* Ca$_8$Y (I4/mmm), (0 0 1) facet, 8.2 Å thin film: DFT-r2SCAN near-Fermi-level density of states (DOS, window half-width ≈ 0.2 eV) 1.257 states/eV per atom
* SrSeO$_3$ (P2$_1$/m), (1 0 0) facet, 8.4 Å thin film: DFT-HSE06 theoretical lowest direct band-gap energy E$_{dir}$ 5.353 eV